Simulation summary

Compound & Space group & Method & Result \\
\hline
CaGaB2O6H & Pna21 & r²SCAN, averaged at 300 K, over all directions & mean hole effective mass mh* 10.69 m₀ \\
MoPr2B2O9 & P-1 & hybrid DFT (HSE06) & mass density 4.95 g/cc; energy above the lowest-energy combination of other phases 6 meV/atom \\